Calculated properties

| crystal | space group | theory | result |
|---|---|---|---|
| ordered Ba0.5Ca0.5Au | #123 | r²SCAN | distance between nearest gold atoms 3.10 Å; dNN(Ca–Au) 3.12 Å; dNN(Ba–Au) 3.49 Å |
| LuNb3(PO4)6 | #146 | r²SCAN | dNN(P–O) 1.49 Å; dNN(Nb–O) 1.94 Å; dNN(Lu–O) 2.16 Å |
| tricadmium silicate | #129 | r²SCAN | dNN(Si–O) 1.63 Å; dNN(Cd–O) 2.14 Å |
| Zr3Ge | #82 | r²SCAN | dNN(Zr–Ge) 2.78 Å |
| CaPd2Sn | P63/mmc | r²SCAN | dNN(Pd–Sn) 2.72 Å; dNN(Ca–Pd) 2.96 Å |
| La4IrZn | #216 | r²SCAN | dNN(La–Ir) 2.91 Å; distance between nearest zinc atoms 2.99 Å; dNN(La–Zn) 3.50 Å |
| CuZn3 | #63 | r²SCAN | dNN(Cu–Zn) 2.60 Å; distance between nearest zinc atoms 2.61 Å |
| RhPd4Cu5 | #123 | r²SCAN | dNN(Rh–Cu) 2.55 Å; dNN(Pd–Cu) 2.58 Å |
| TmCoGe | #62 | r²SCAN | dNN(Co–Ge) 2.43 Å; dNN(Tm–Co) 2.81 Å |
| BaIr2GeB | #107 | r²SCAN | dNN(Ir–B) 2.12 Å; dNN(Ir–Ge) 2.46 Å; dNN(Ba–Ge) 3.38 Å |
| YZnAsS | #166 | r²SCAN | dNN(Zn–As) 2.56 Å; dNN(Y–S) 2.63 Å |
| Tl3PrY2Se6 | #12 | r2SCAN+rVV10 | dNN(Y–Se) 2.87 Å; dNN(Pr–Se) 2.97 Å; dNN(Tl–Se) 3.25 Å |
| CaFe2NpO6 | #1 | r2SCAN+U | dNN(Fe–O) 1.99 Å; dNN(Np–O) 2.02 Å; dNN(Ca–O) 2.26 Å |
| MnAlP | #62 | r²SCAN | dNN(Mn–P) 2.28 Å; dNN(Al–P) 2.55 Å |
| NbRhZn | P63/mmc | r²SCAN | dNN(Rh–Zn) 2.54 Å; distance between nearest niobium atoms 2.66 Å |
| RbInI2 | #166 | r2SCAN+rVV10 | dNN(In–I) 3.50 Å; dNN(Rb–I) 3.62 Å |